Calculated properties

crystal  symmetry  system  method  result
HfZnGa2  P4/mmm  -  DFT-r2SCAN  electron-phonon resistivity at 300 K 8.4 μΩ·cm
monoclinic LaLu(BO3)2(210) surface  P21/m  -  DFT-r2SCAN  VBM depth below vacuum 6.20 eV
tetragonal Sc8MgRu12Sn3 intermetallic  I4/mmm  (103) slab  DFT-r2SCAN  surface energy γ 1.97 J/m²
orthorhombic Sr2Fe3O3Se2  Pbam  -  DFT-r2SCAN  average volume per atom 15.8 Å^3/atom
hexagonal Ge4Mo3N9  P63/mmc  -  DFT-r2SCAN  shear modulus of elasticity 72 GPa; Young's modulus E 177 GPa
D022 TaPt3  I4/mmm  -  DFT-r2SCAN  bulk modulus B 287 GPa
Hg2Te  P-3m1  -  DFT-r2SCAN  average volume per atom 27.8 Å^3/atom
cubic strontium nickel hydride (Sr8Ni7H24)  Pm-3m  -  r²SCAN, for the best-conducting or the mean polarisation  ħω_p of the lowest plasmon (most conductive polarisation or polarisation average) 2.01 eV